clean NiSi(010) surface (indexed in Pnma with b as the shortest axis), surface Ni atom (bonded to 4 Si, and to Cl of the adsorbate; 0.2 Å above the adsorbate-free surface's top heavy atom) beside intact adsorbed SnCl4, adsorbed at an areal density of 0.89/nm² by RPBE ΔSCF on r2SCAN+rVV10 geometries (remark: its lab check passed, but had no case like this; the thin slab distorts; the surface is metastable, as it has a lower form; partly dissociated, with a bond stretched by over 18%; its calibration, in a metal, may not carry over; at best metastable, as a reacted form is lower) → Ni 2p3/2 core-level binding energy relative to E_F (calibrated against one experimental peak) 852.88 eV
clean NiAl(110) surface, surface Ni atom (bonded to 6 Al and 3 Ni, and to Ti of the adsorbate; 0.2 Å below the adsorbate-free surface's top heavy atom) beside intact adsorbed TiF4, adsorbed at an areal density of 1.08/nm² by RPBE ΔSCF on r2SCAN+rVV10 geometries (remark: its lab check passed, but had no case like this) → Ni 2p3/2 core-level binding energy relative to E_F (calibrated against one experimental peak) 853.43 eV, Ni 2p3/2 core-level shift with respect to the substrate line 0.56 eV